Calculated properties

| formula | space group | system | theory | N(E) within ~0.4 eV of E_F [states/eV per atom] |
|---|---|---|---|---|
| TiCoPtCu | #47 | Cd replacing Cu, substituted fraction x = 1/8 | HISS | 0.283 |